Calculated properties

monoclinic magnesium gallium aluminum oxide Mg2GaAl3O8 in Cm, monoclinic, +1.5% uniaxial strain parallel to [010]; PBEsol+D3; mean electron effective mass 0.34 electron masses
TiSiC2 in P3m1, -1% biaxial strain in the (0001) plane; DFT-r2SCAN (remark: doubtful); mean electron effective mass 0.96 electron masses
rhombohedral NbTaAgNaO6 in R3, rhombohedral; DFT-PBEsol; mean electron effective mass 1.82 electron masses
K3TeF in Pm-3m; DFT-PBE; mean electron effective mass 0.28 electron masses
HfMoO5 in Pm, -1.5% biaxial strain in the (001) plane; DFT-PBE (remark: doubtful: the k-points may have missed a band edge, or a crossing of bands); mean electron effective mass 0.67 electron masses
tetragonal B5P2As2Sb in I-4m2, tetragonal; DFT-PBEsol (remark: doubtful: the gap is so narrow that the bands may be inverted); mean electron effective mass 0.34 electron masses
tetragonal rutile SnO2, -3% uniaxial strain parallel to [001]; DFT-PBEsol; mean electron effective mass 0.20 electron masses [measured: unstrained SnO2 (P42/mnm): electron mass 0.3 m_e (density-of-states)]
trigonal ordered ZrS1.5Se0.5 in P3m1, trigonal; DFT (LDA); mean electron effective mass 0.62 electron masses
SnSi2C3 in I-4m2, -2.4% biaxial strain in the (001) plane; DFT-PBEsol; mean electron effective mass 0.30 electron masses
monoclinic GaAlP2Se8 in C2, monoclinic; DFT-PBEsol; mean electron effective mass 0.57 electron masses
AuCu2I3 in P3m1; DFT-PBEsol; mean electron effective mass 0.10 electron masses
Bi2ScAlO6 in P4/mmm, at 8 GPa; TPSS; mean electron effective mass 0.16 electron masses
monoclinic indium gallium aluminum nitride In3GaAl2N6 in Cm, monoclinic, +1% isotropic strain within the (100) plane; DFT-PBE; mean electron effective mass 0.12 electron masses
rhombohedral ordered Al1.5Ga0.5Se3 in R3, rhombohedral; DFT-PBE; mean electron effective mass 0.06 electron masses
monoclinic ordered Ge2.5Si0.5N4 in Pm, monoclinic, +1% uniaxial strain parallel to [010]; DFT-PBEsol; mean electron effective mass 0.29 electron masses
monoclinic HfSi3O8 in C2, monoclinic; optB88-vdW; mean electron effective mass 0.59 electron masses
orthorhombic BeCdH2F2 in Cmmm, orthorhombic; vdW-DF-C09 (remark: doubtful); mean electron effective mass 0.38 electron masses
YAlN2 in P4/mmm; DFT-PBEsol; mean electron effective mass 0.10 electron masses
rhombohedral lithium silver chloride LiAgCl2 in R-3m, rhombohedral; DFT-PBE; mean electron effective mass 0.39 electron masses
monoclinic scandium indium nitride Sc5In2N7 in C2/m, monoclinic; DFT-PBE; mean electron effective mass 0.39 electron masses
rhombohedral ordered SnS1.75Se0.25 in R3m, rhombohedral, -2.4% isotropic strain within the (10-10) plane; DFT (LDA); mean electron effective mass 0.36 electron masses
trigonal copper aluminum gallium oxide Cu2AlGaO4 in P-3m1, trigonal; DFT (LDA); mean electron effective mass 0.56 electron masses
hexagonal GaInSSe in P-6m2, hexagonal; rVV10; mean electron effective mass 0.07 electron masses
monoclinic In2Cd3GeO8 in Cm, monoclinic, -2% uniaxial strain parallel to [100]; DFT-PBE; mean electron effective mass 0.16 electron masses